Calculated properties

- hexagonal HfB2: PBEsol mean density of states in a window of roughly ±0.2 eV centred on E_F 0.099 states/eV per atom, ħω_p (directional average) 4.756 eV, intraband plasma energy for polarisation parallel to the basal plane 4.831 eV, c-axis Drude plasma frequency 4.604 eV, product of resistivity and electron mean free path, averaged over directions 21.49 10⁻¹⁶ Ω m², (ρλ)_ab 20.87 10⁻¹⁶ Ω m²
- vacancy-ordered double perovskite Cs2WCl6 (space group Fm-3m): r²SCAN formation energy from the elements -1.6 eV/atom; vs experiment: formation enthalpy = -1446 kJ/mol (298 K, combustion calorimetry)